Calculated properties

Within GAM, TaW5Mo (space group Fmm2) is found to have a formation energy of -0.02 eV/atom. dimolybdenum phosphide (space group I4/mcm) was studied in r²SCAN, where its formation energy equals -0.32 eV/atom.